Calculated properties

At the r2SCAN level, TaAl3 (tantalum trialuminide) (I4/mmm, #139) (D0_22, uniaxial-strain loading perpendicular to (100), no lateral relaxation) (remark: not checked against measurements; approximate; only a few wavevectors were tested) shows a soft-phonon-limited theoretical strength (true stress) of 28.0 GPa and a tensile engineering strain at first instability of 15.5 %.
According to r2SCAN, NbAl3 (niobium trialuminide) (I4/mmm, #139) (TiAl3-type (D022) structure, pulled in tension along [001] under a constant hydrostatic tension of 2 GPa, other stresses allowed to relax, stress and strain zeroed at the hydrostatic state) (remark: not checked against measurements; approximate; only a few wavevectors were tested) has a soft-phonon-limited theoretical strength (true stress) of 27.5 GPa and a tensile engineering strain at first instability of 15.8 %.
At the r2SCAN level, IrSi (iridium monosilicide) (Pnma, #62) (MnP prototype, b < a < c setting, [010] tensile loading, other stresses relaxed to zero) (remark: not checked against measurements; approximate; only a few wavevectors were tested) shows an elastic-instability-limited theoretical strength (true stress) of 12.4 GPa and a tensile engineering strain at first instability of 15.3 %.